formula	symmetry	case	theory	remark	result
MgPd2Ag	Fm-3m	-	DFT (LDA)	-	formation enthalpy -0.45 eV/atom
MoRu3Si2	P4/mmm	-	HSE12s	without LO-TO splitting	maximum zone-center phonon frequency (no LO-TO splitting) 430 cm^-1
B2 NiMn	-	[111] axis strained uniaxially by +3%	DFT (r2SCAN)	-	lowest zone-centre optic mode frequency (negative when imaginary) 233.2 cm^-1
Hg4SSe2Te	Cmmm	at the lattice parameters of Eu4SSe2Te	DFT (PBEsol)	-	density of states within about 0.2 eV of the Fermi energy 0.651 states/eV per atom
Sc2S2O6ClF	Pm	-	DFT (r2SCAN)	-	computed E_gap 3.99 eV
Al2Ge	P63/mmc	-	rev-vdW-DF2	without LO-TO splitting	maximum zone-center phonon frequency (no LO-TO splitting) 393 cm^-1
TiNbMg	Imm2	-	hybrid DFT (HSE06)	-	density of states within about 0.2 eV of the Fermi energy 0.479 states/eV per atom; mean carrier speed at the Fermi energy 4.462 10⁵ m/s
RbO2Cl	C2/c	-	DFT (PBEsol)	-	lowest zone-centre optic mode frequency (negative when imaginary) 19.88 cm^-1; mean clamped-ion dielectric constant 2.266; zero-frequency electronic refractive index (directional average) 1.505